First-principles data

Formula, Case, Functional, Remark, ⁷⁵As hyperfine principal component A_1 (ordered by increasing magnitude) [MHz], Intermediate-magnitude principal value of the ⁷⁵As hyperfine tensor [MHz], ⁷⁵As principal hyperfine coupling constant of largest magnitude [MHz]
cubic GaAs, "C(i), charge 0, spin 1, about Cs symmetry, nucleus: As with 1 C at 1.84 Å and 2 Ga at 2.41 Å, 1.84 Å from the atom with the most spin", HSE06, the isotropic part lacks core polarization; in a test radical the isotropic part was over 25% off the all-electron value, -83.0, -99.8, 230